Computed values

According to RPBE, diffusion of the pair of substitutional P and a vacancy on Ni sites along the Σ7 (321)[-111] symmetric tilt grain boundary in CsCl-type NiAl (remark: not checked against measurements) has a defect segregation energy with respect to bulk NiAl (negative = bound) of -1.32 eV.